DFT results

Q: What does r²SCAN shifted to the HSE06 gap give for Rb2SeOF4 (Cmcm)?
A: The zero-frequency electronic refractive index is 1.58, the electronic dielectric constant is 2.49, the real refractive index (589 nm) is 1.59, the optical birefringence (λ → ∞) is 0.065, the 589 nm birefringence is 0.070 and the Abbe no. is 48.

Task: estimate the r²SCAN+rVV10 shifted to the HSE06 gap result for Ga4AlSb5 (R3m).
Answer: zero-frequency electronic refractive index 3.58, electronic dielectric constant 12.8, real refractive index (589 nm) 4.60, optical birefringence (λ → ∞) 0.019, 589 nm birefringence 0.043 and threshold energy for direct absorption of 1 per micrometer 1.05 eV

Task: estimate the r2SCAN result for LaMg<sub>2</sub>Ga<sub>6</sub> (Immm).
Answer: average volume per atom 20.5 Å3/atom

Task: estimate the r2SCAN result for RbBa<sub>2</sub>(N<sub>3</sub>)<sub>5</sub> (P2/c).
Answer: rigidity modulus 13.6 GPa, Young modulus 35.9 GPa, Poisson's ratio 0.32, density ρ 3.28 g/cm³, hydrostatic bulk modulus 32.5 GPa and universal elastic anisotropy index 0.72